Task: estimate the DD-PBE0 on HSE06 geometries result for F on O's site next to a vacancy of O in monoclinic ZrO2 in P21/c (charge 0, spin 1/2, on the O site with 4 Zr at a mean 2.21 Å and the O site with 3 Zr at a mean 2.09 Å, about C1 symmetry, nucleus: Zr with 6 O at 2.06 to 2.26 Å, 3.34 Å from the atom with the most spin) (remark: hardly checked against measurements for such a metal; much of the isotropic part may be the PAW potential's error; the isotropic part is numerically unsure by about 3 MHz; the orbital term is left out, and may be large; the isotropic part lacks core polarization).
Answer: isotropic ⁹¹Zr hyperfine coupling a -9.43 MHz

Q: What does PBEsol on HSE06 geometries give for a fluorine dopant on an oxygen site in ordered Hf0.5Zr0.5O2 in Pc (polar orthorhombic phase, Hf and Zr in alternate (001) planes, charge 0, spin 1/2, on the O site with 1 Hf and 2 Zr at a mean 2.11 Å, about C1 symmetry, nucleus: Zr with 6 O at 2.11 to 2.39 Å and 1 F at 2.20 Å, with the most spin) (remark: hardly checked against measurements for such a metal; much of the isotropic part may be the PAW potential's error; the isotropic part is numerically unsure by about 3 MHz; the orbital term is left out, and may be large; the isotropic part lacks core polarization)?
A: The isotropic ⁹¹Zr hyperfine coupling a is 49.7 MHz.